DFT results

We ran BLYP on the (11-20) surface plane of ilmenite-type CaSnO3 (5.5 Å film) (remark: doubtful: it includes the strain energy of another functional's geometry) and found that its E_surf is 0.90 J/m².
When Ir1 O8 V2 W1 [Imm2] is calculated with PBEsol, the density of states N(E) averaged over approximately EF ± 0.4 eV is 0.355 states/eV per atom, the spin polarization ratio near the Fermi energy is 56.12 % and the highest spin moment of any atom is 0.989 Bohr magnetons.
When the (100) surface of AgNbSe3 [Cmcm] (3.5 Å film) is calculated with GAM (remark: doubtful: it includes the strain energy of another functional's geometry), the E_surf is 0.14 J/m².
We ran r²SCAN on the (1 0 0) surface plane of Al2 Hf1 Ti2 [P4/mbm] (11.1 Å film) and found that its E_surf is 2.13 J/m².